DFT results

With r2SCAN with HSE06 band edges, we obtain for Cr on Cu's site in YCuS2 (Pnma) an E(+1/+2) - E_VBM of 0.42 eV, an E_CBM - E(+1/+2) of 2.25 eV, an E(0/+1) - E_VBM of 1.06 eV, an E_CBM - E(0/+1) of 1.61 eV, an E(-1/0) - E_VBM of 2.65 eV and an E_CBM - E(-1/0) of 0.02 eV. With r2SCAN with HSE06 band edges, we obtain for N substituting for S in chalcopyrite CuBS2 (remark: further charges may be stable) an E(-1/0) - E_VBM of 0.39 eV and an E_CBM - E(-1/0) of 2.37 eV. With HSE06, we obtain for Co on Y's site in BaYAgTe3 (Cmcm) an E(-2/-1) - E_VBM of 1.23 eV and an E_CBM - E(-2/-1) of 0.13 eV. Calculations on P substituting for S in Ag3NbS4 (P-43m) with r2SCAN+rVV10 with HSE06 band edges yield an E(-1/0) - E_VBM of 1.01 eV and an E_CBM - E(-1/0) of 1.54 eV. Calculations on the H vacancy in Li(NH3)BH4 (Pnma) (4c site (0.26, 0.25, 0.95)) with HSE06 yield an E(0/+1) - E_VBM of 4.72 eV, an E_CBM - E(0/+1) of 2.66 eV, an E(-1/0) - E_VBM of 5.70 eV and an E_CBM - E(-1/0) of 1.68 eV. Calculations on N substituting for O in ordered LiTa0.25Nb0.75O3 (R3) (9b (0.01, 0.38, 0.97)) with r2SCAN with HSE06 band edges yield an E(+2/+3) - E_VBM of 1.86 eV and an E_CBM - E(+2/+3) of 3.17 eV. Calculations on S substituting for P in Cu2P7 (C2/m) (Wyckoff position 8j (0.12, 0.34, 0.17)) with HSE06 yield an E(0/+1) - E_VBM of 0.32 eV, an E_CBM - E(0/+1) of 0.96 eV, an E(-1/0) - E_VBM of 0.88 eV and an E_CBM - E(-1/0) of 0.40 eV. Calculations on the Ga vacancy adjacent to Zn substituting for Ga in wurtzite GaN (P63mc) with r2SCAN (remark: Zn_Ga–v_Ga(+1) can rearrange into a lower defect; the host may rearrange around Zn_Ga–v_Ga(+1); Zn_Ga–v_Ga(0) can rearrange into a lower defect; the host may rearrange around Zn_Ga–v_Ga(0); Zn_Ga–v_Ga can rearrange into a lower defect) yield an E(0/+1) - E_VBM of 0.63 eV. With r2SCAN+rVV10 with HSE06 band edges, we obtain for P substituting for S in β-HgS (remark: further charges may be stable) an E(+1/+2) - E_VBM of 0.18 eV, an E_CBM - E(+1/+2) of 0.22 eV, an E(-1/+1) - E_VBM of 0.30 eV and an E_CBM - E(-1/+1) of 0.09 eV. With PBE0, we obtain for Zn substituting for Al adjacent to Mg substituting for Al in 2H-AlN an E(0/+1) - E_VBM of 0.52 eV, an E(-1/0) - E_VBM of 0.96 eV and an E(-2/-1) - E_VBM of 2.10 eV. With r2SCAN with HSE06 band edges, we obtain for the Ca vacancy in CaMgSi (Pnma) an E(-1/0) - E_VBM of 0.01 eV, an E_CBM - E(-1/0) of 0.29 eV, an E(-2/-1) - E_VBM of 0.03 eV and an E_CBM - E(-2/-1) of 0.27 eV. With HSE06, we obtain for O substituting for P in KSi2P3 (C2/c) (8f site at (0.17, 0.06, 0.94)) an E(0/+1) - E_VBM of 1.64 eV and an E_CBM - E(0/+1) of 0.04 eV. Calculations on vanadium substituting for Ga in Ga2Si2O7 (P21/c) with HSE06 yield an E(+1/+2) - E_VBM of 0.32 eV, an E_CBM - E(+1/+2) of 5.51 eV, an E(0/+1) - E_VBM of 2.52 eV, an E_CBM - E(0/+1) of 3.30 eV, an E(-1/0) - E_VBM of 5.11 eV and an E_CBM - E(-1/0) of 0.71 eV. Calculations on Ba substituting for K in KZn4P3 (R-3m) with HSE06 (remark: further charges may be stable) yield an E(0/+1) - E_VBM of 1.20 eV and an E_CBM - E(0/+1) of 0.00 eV. Calculations on As substituting for Ge in low-temperature GeS2 (Fdd2) (8a site at (0, 0, 0)) with HSE06 yield an E(0/+1) - E_VBM of 1.74 eV, an E_CBM - E(0/+1) of 1.78 eV, an E(-1/0) - E_VBM of 2.06 eV and an E_CBM - E(-1/0) of 1.47 eV. With HSE06, we obtain for the F vacancy in SrCF (C2/m) an E(0/+1) - E_VBM of 4.04 eV and an E_CBM - E(0/+1) of 0.98 eV.